Computed values

crystal	symmetry	method	specific isochoric heat capacity c_v at T = 298 K [J g⁻¹ K⁻¹]
orthorhombic InS3Sc	Cmc2_1	r²SCAN+rVV10	0.441
rhombohedral F6MgMo	R-3	r²SCAN+U	0.704
orthorhombic AgAlO2	-	DFT-r2SCAN	0.446
monoclinic AgO3Te	P2_1/m	DFT-r2SCAN	0.353
hexagonal FeI3O9	P6_3	DFT-r2SCAN	0.430
monoclinic Ag2MnP2S6	C2/c	r²SCAN+rVV10	0.454
monoclinic Ca3Li4N6Si2	C2/m	DFT-r2SCAN	0.902
BaSrMgAs2	Cmc21	r²SCAN+rVV10	0.299
orthorhombic AsNSr3	Pnma	r²SCAN+rVV10	0.332
ZnC4O4·2H2O	C2/c	DFT-r2SCAN	0.951
rhombohedral FeMn2NbO6	R3	r²SCAN+U	0.558
monoclinic CsFO3U	P2_1/m	DFT-r2SCAN	0.286
rhombohedral FeO11P3Si	R-3c	r²SCAN+U	0.689
double perovskite CoLa2O6Pt	-	r²SCAN+U	0.323
As2Se2S	C2/m	r²SCAN+rVV10	0.348
tetragonal BaF5IPb2	P4/nmm	DFT-r2SCAN	0.272